gaseous IrS2, name: iridium disulfide | binary-encounter-Bethe (BEB) theory on G0W0 levels//ωB97X-D3(BJ) (remark: not checked against measurements; spin-contaminated) | total ionisation cross section σ_ion for 70 eV electrons: 14.1 Å² | total ionisation cross section σ_ion for 100 eV electrons: 13.3 Å² | total ionisation cross section σ_ion for 200 eV electrons: 10.2 Å² | total ionisation cross section σ_ion for 500 eV electrons: 5.88 Å² | total ionisation cross section σ_ion for 1000 eV electrons: 3.53 Å²
ordered inverse spinel zinc orthostannate in P4122, Se-on-O substitution (Se_O), at the 8d position with 3 Zn and 1 Sn nearest neighbors at 2.04 Å on average, optimal growth conditions for incorporation, μ_Se = 0 eV and μ_O = -1.58 eV relative to the elemental phases | r2SCAN with HSE06 band edges (remark: an unsure finite-size correction; not checked against measurements) | defect formation energy ΔH_D,q (q = +4, E_F = E_V): -1.83 eV | defect formation energy ΔH_D,q (q = +3, E_F = E_V): -1.02 eV
reaction Hf(MeCp)2(CH3)* → Hf(MeCp)2* + CH3* on Si-terminated HfSi(210) (axes b < c < a) | harmonic transition-state theory on r2SCAN+rVV10//rev-vdW-DF2 (remark: the same calculation in rev-vdW-DF2 missed its lab check on barriers) | log10 of the forward rate coefficient in s⁻¹ at 200 °C: 0.8 | log10 of the forward rate coefficient in s⁻¹ at 300 °C: 2.8 | log10 of the forward rate coefficient in s⁻¹ at 400 °C: 4.2 | log10 of the backward rate constant in site⁻¹ s⁻¹ at 300 °C and unit coverages: 9.9
aminated monoclinic HfO2(001), with 3.8 bridging NH2 and 3.8 bridging OH per nm², C atom (bonded to O and 2 C, and to N of the surface) of intact adsorbed hexafluoroacetylacetone (enol), coverage 0.95 per nm² | r2SCAN ΔSCF on r2SCAN+rVV10 geometries (remark: its lab check passed, but had no case like this; the surface is metastable, as it has a lower form; at best metastable, as a reacted form is lower; a bond of the surface opens) | binding energy E_b of the carbon 1s level with respect to the vacuum level of the surface without adsorbates (calibrated to one measured line): 292.39 eV
tetragonal Pt2Si (diplatinum silicide) in I4/mmm, unsupported nanowire of diameter 0.65 nm with its axis along [110], made, Pt8Si4 per period, 12 atoms in total | PBEsol on rescaled r2SCAN geometries (remark: partly reconstructed from the ideal cut) | Fermi-level density of states D(E_F) after broadening (E_F lying in the energy gap): 0.261 states/(eV atom)
cubic Mo (molybdenum) in Im-3m, defect pair of interstitial hydrogen and off-center fluorine substituting for molybdenum, 108-site supercell, F–H distance 2.66 Å, 2 shared host neighbors, F coordinated by 5 Mo and H by 4 Mo | RPBE on rescaled r2SCAN geometries (remark: not checked against measurements; may include binding to the vacancy beside F; the interaction reaches far, so further shells and periodic images may matter) | binding energy E_b (positive values indicate an attractive interaction): 0.083 eV
interstitial O near the interface of ZrO2/SiO2 on Si(001), 2.4 Å into the amorphous SiO2 from interface 3, the second interface of SiO2 with ZrO2, bonded to 2 Si at charge 0, bonded to 2 Si at charge -2 | r²SCAN (remark: one site in one model; shallow levels aren't counted) | stable charge state throughout the Si band gap: -2 e
otherwise clean 2×1 surface of fully strained Si0.5Ge0.5(001) on Si, in-plane strain −2.0%, reaction AsH2* → AsH* + H* (decomposition of an adsorbed fragment; the group's H moves to a surface Si atom that is two bonds from its site, and its As atom bonds to a surface Ge atom that is two bonds from its site) at the two atoms of one dimer (Si-AsH2 and Si-H), surface cell area 2.36 nm² | r2SCAN+rVV10 (remark: this method missed its lab check on barriers; a state with two lone dangling bonds may have a lower, spin-polarized form; one random arrangement of the alloy; the reference surface relaxed to a lower form) | ΔE‡_rev: 0.88 eV